DFT results

Calculations on Rb4AuI2Cl (space group P2/m, monoclinic) with RS-DDH yield a calculated bandgap of 5.07 eV.
Calculations on TiFe2In (space group P4/mmm, tetragonal) (spins parallel) with WC yield a magnetic moment of 0.19 μB per atom.